First-principles data

Task: estimate the r2SCAN+U result for cubic ULiRb<sub>2</sub>Br<sub>6</sub> (space group Fm-3m).
Answer: calculated band-gap energy 2.43 eV

Task: estimate the r²SCAN result for tetragonal Ga<sub>2</sub>Mg<sub>2</sub>Ca (space group I4/mmm).
Answer: calculated band-gap energy 0.00 eV

Task: estimate the HSE result for trigonal ThGeI<sub>6</sub> (space group P-31m).
Answer: calculated band-gap energy 2.86 eV

Q: What does HSE give for monoclinic LaAsO<sub>3</sub> (space group P2<sub>1</sub>/m)?
A: The calculated band-gap energy is 3.98 eV.

Q: What does r2SCAN+rVV10 give for HgIF (space group P21/m)?
A: The calculated band-gap energy is 1.13 eV.

Q: What does r²SCAN give for tetragonal Al<sub>9</sub>CuSc<sub>2</sub> (space group P4/mmm)?
A: The calculated band-gap energy is 0.00 eV.

Q: What does r2SCAN+U give for tetragonal Cu<sub>3</sub>Sr<sub>2</sub>BaO<sub>6</sub> (space group P4/mmm)?
A: The calculated band-gap energy is 0.00 eV.

Task: estimate the HSE result for orthorhombic PrO<sub>4</sub>N (space group Aem2) (remark: 4f levels left out).
Answer: calculated band-gap energy 4.68 eV